Simulation summary

compound, symmetry, method, bulk modulus B_0 [GPa], experimental value
CsO2, C2/m, DFT-r2SCAN, 20, -
fluorite-type NbH₂, -, DFT-r2SCAN, 187, -
cubic Mn₃Co₂₀B₆, Fm3̄m, DFT-r2SCAN, 201, -
orthorhombic ZnInAlO₄, Cmcm, DFT-r2SCAN, 176, -
triclinic Li₃MnNb₄O₁₂, P1, DFT-r2SCAN, 138, -
Ag2HgSnTe3S, Cm, r²SCAN+rVV10, 40, -
tetragonal MoSi₂, -, DFT-r2SCAN, 220, bulk modulus = 210 GPa
D022-MgAl₃, -, DFT-r2SCAN, 75, -
C15 ScAl₂, Fd3̄m, DFT-r2SCAN, 95, -
rhombohedral SbSiTe₃, R3̄, DFT-r2SCAN, 17, -
orthorhombic CuFeO(PO₄), Pnma, DFT-r2SCAN, 146, -
Ra8Y4CuMo3O24, I4/mmm, r²SCAN+U+rVV10, 134, -
tetragonal Rb₂CaF₄, I4/mmm, r²SCAN+rVV10, 44, -
orthorhombic FeUO₄, Pca2₁, r²SCAN+U, 128, -
rhombohedral Ca₃Pd₇C₂, R3̄m, DFT-r2SCAN, 112, -
trigonal NaSbTeO₆, P3̄1c, DFT-r2SCAN, 67, -